Calculations on rock-salt CsCl (Fm-3m) with LAK yield a me* of 0.42 m_0. With PBE, we obtain for BaPbHf2O6 (P4/mmm) (-2.4% (001) biaxial strain, out-of-plane dimension fixed) a me* of 0.64 m_0. Calculations on AlBN2 (P-4m2) ((100) plane strained biaxially by -1%) with PBE yield a me* of 0.42 m_0. With r2SCAN, we obtain for CuAlPt2F12 (P-1) (remark: doubtful) a me* of 2.54 m_0. Calculations on Li6BiAsO8 (P2) with PBEsol yield a me* of 0.68 m_0. Calculations on CaZrO2I2 (P4mm) (at 0.5 GPa) with PBE+D3(BJ) yield a me* of 0.78 m_0. With r2SCAN, we obtain for Ba2SnTiO6 (P4/mmm) (remark: doubtful) a me* of 0.72 m_0. Calculations on Mg2AsI (R3m) with PBEsol yield a me* of 0.14 m_0.